Computed values

When Hf2Fe2CoIrAl2 in P-4m2 is calculated with r2SCAN, the mean Bader charge (Hf) is 1.54 e, the mean Bader charge (Fe) is -0.97 e, the mean Bader charge (Co) is -1.63 e, the mean Bader charge (Ir) is -2.88 e and the mean Bader charge (Al) is 1.69 e. We ran r2SCAN on orthorhombic MnCo3Zn2 in Cmmm and found that its mean Bader charge (Mn) is 0.47 e, its mean Bader charge (Co) is -0.20 e and its mean Bader charge (Zn) is 0.06 e. When monoclinic Li2Ag2MgF6 in C2/m is calculated with r2SCAN, the mean Bader charge (Li) is 0.92 e, the mean Bader charge (Ag) is 0.75 e, the mean Bader charge (Mg) is 1.78 e and the mean Bader charge (F) is -0.85 e. We ran r²SCAN+rVV10 on tetragonal Li3CuAt4 in I-42m and found that its mean Bader charge (Li) is 0.88 e, its mean Bader charge (Cu) is 0.30 e and its mean Bader charge (At) is -0.74 e. We ran r²SCAN+rVV10 on orthorhombic Rb2USe2S2 in Immm and found that its mean Bader charge (Rb) is 0.82 e, its mean Bader charge (U) is 2.05 e, its mean Bader charge (Se) is -0.92 e and its mean Bader charge (S) is -0.93 e. When orthorhombic Ti2RhIr in Cmcm is calculated with r2SCAN, the mean Bader charge (Ti) is 1.53 e, the mean Bader charge (Rh) is -1.22 e and the mean Bader charge (Ir) is -1.85 e. When monoclinic Tl3AgS2 in C2/m is calculated with r²SCAN+rVV10, the mean Bader charge (Tl) is 0.49 e, the mean Bader charge (Ag) is 0.38 e and the mean Bader charge (S) is -0.92 e. When Zr2NbC2 in C2/m is calculated with r2SCAN, the mean Bader charge (Zr) is 1.71 e, the mean Bader charge (Nb) is 0.76 e and the mean Bader charge (C) is -2.09 e. We ran r2SCAN on tetragonal La2MnNi9 in P4/mmm and found that its mean Bader charge (La) is 1.07 e, its mean Bader charge (Mn) is 0.66 e and its mean Bader charge (Ni) is -0.31 e. We ran r2SCAN on monoclinic Y4As2PSe in P2/m and found that its mean Bader charge (Y) is 1.81 e, its mean Bader charge (As) is -1.89 e, its mean Bader charge (P) is -1.96 e and its mean Bader charge (Se) is -1.51 e. We ran r²SCAN+rVV10 on tetragonal Cs2SeI in I4/mmm and found that its mean Bader charge (Cs) is 0.79 e, its mean Bader charge (Se) is -0.78 e and its mean Bader charge (I) is -0.80 e. When ZrGeTe3 in Pnma is calculated with r²SCAN+rVV10, the mean Bader charge (Zr) is 1.77 e, the mean Bader charge (Ge) is 0.43 e and the mean Bader charge (Te) is -0.73 e. We ran r2SCAN on La4Co3Cu in Pmm2 and found that its mean Bader charge (La) is 1.02 e, its mean Bader charge (Co) is -1.03 e and its mean Bader charge (Cu) is -0.98 e. We ran r2SCAN on rhombohedral Mn2Ni3As in R-3m and found that its mean Bader charge (Mn) is 0.77 e, its mean Bader charge (Ni) is -0.34 e and its mean Bader charge (As) is -0.52 e. We ran r2SCAN on YZn4Ga2 in Cmmm and found that its mean Bader charge (Y) is 1.63 e, its mean Bader charge (Zn) is -0.07 e and its mean Bader charge (Ga) is -0.67 e. When tetragonal Mg2ZrAu3 in P4/mmm is calculated with r2SCAN, the mean Bader charge (Mg) is 1.61 e, the mean Bader charge (Zr) is 1.56 e and the mean Bader charge (Au) is -1.59 e. When tetragonal NaEu4S5 in I4/m is calculated with r²SCAN+rVV10, the mean Bader charge (Na) is 0.86 e, the mean Bader charge (Eu) is 1.58 e and the mean Bader charge (S) is -1.44 e. When orthorhombic TiFeNiIr in Pmmm is calculated with r2SCAN, the mean Bader charge (Ti) is 1.48 e, the mean Bader charge (Fe) is 0.24 e, the mean Bader charge (Ni) is -0.38 e and the mean Bader charge (Ir) is -1.34 e. When orthorhombic BaAuF in Cmcm is calculated with r²SCAN+rVV10, the mean Bader charge (Ba) is 1.57 e, the mean Bader charge (Au) is -0.71 e and the mean Bader charge (F) is -0.86 e. When tetragonal MgAg2Au in I-4m2 is calculated with r2SCAN, the mean Bader charge (Mg) is 1.60 e, the mean Bader charge (Ag) is -0.30 e and the mean Bader charge (Au) is -1.00 e. We ran r2SCAN on tetragonal ScRhIn2 in I4/mmm and found that its mean Bader charge (Sc) is 1.52 e, its mean Bader charge (Rh) is -1.11 e and its mean Bader charge (In) is -0.20 e. When UFe2Al10 in Cmcm is calculated with r2SCAN, the mean Bader charge (U) is 1.10 e, the mean Bader charge (Fe) is -3.51 e and the mean Bader charge (Al) is 0.59 e. When Cr2MnFeN in P4/mmm is calculated with r2SCAN, the mean Bader charge (Cr) is 0.67 e, the mean Bader charge (Mn) is 0.11 e, the mean Bader charge (Fe) is 0.22 e and the mean Bader charge (N) is -1.66 e. When orthorhombic AgZn4 in Immm is calculated with r2SCAN, the mean Bader charge (Ag) is -0.32 e and the mean Bader charge (Zn) is 0.08 e. When BaCuZnGa in R3m is calculated with r2SCAN, the mean Bader charge (Ba) is 1.13 e, the mean Bader charge (Cu) is -0.46 e, the mean Bader charge (Zn) is -0.20 e and the mean Bader charge (Ga) is -0.47 e. When trigonal KSrInCl6 in P-31c is calculated with r²SCAN+rVV10, the mean Bader charge (K) is 0.87 e, the mean Bader charge (Sr) is 1.64 e, the mean Bader charge (In) is 1.76 e and the mean Bader charge (Cl) is -0.71 e. When HfCoGa5 in P4/mmm is calculated with r2SCAN, the mean Bader charge (Hf) is 1.39 e, the mean Bader charge (Co) is -0.55 e and the mean Bader charge (Ga) is -0.17 e. When trigonal Ge2Sb2Se5 in P-3m1 is calculated with r²SCAN+rVV10, the mean Bader charge (Ge) is 0.72 e, the mean Bader charge (Sb) is 0.97 e and the mean Bader charge (Se) is -0.68 e. When tetragonal Ca5Ge2Si in I4/mcm is calculated with r2SCAN, the mean Bader charge (Ca) is 1.32 e, the mean Bader charge (Ge) is -1.96 e and the mean Bader charge (Si) is -2.67 e. We ran r2SCAN on monoclinic La3Ni4Sn2 in C2/m and found that its mean Bader charge (La) is 1.33 e, its mean Bader charge (Ni) is -0.67 e and its mean Bader charge (Sn) is -0.64 e. When monoclinic ZnNi3(P2O7)2 in P2_1/c is calculated with r²SCAN+U, the mean Bader charge (Zn) is 1.48 e, the mean Bader charge (Ni) is 1.43 e, the mean Bader charge (P) is 3.88 e and the mean Bader charge (O) is -1.52 e. When hexagonal Ir7Sn4B3 in P6_3/m is calculated with r2SCAN, the mean Bader charge (Ir) is -0.58 e, the mean Bader charge (Sn) is 0.84 e and the mean Bader charge (B) is 0.22 e.